| formula | space group | method | ρ$_{calc}$ [g/cm3] | energy above the lowest-energy combination of other phases [meV atom⁻¹] | cohesive energy [eV per atom] |
|---|---|---|---|---|---|
| W$_6$MoSe$_6$S$_8$ | R3 | r²SCAN+rVV10 | 7.92 | 4 | 5.43 |
| AgAl2O4 | P21/m | r2SCAN | 4.98 | 78 | 5.41 |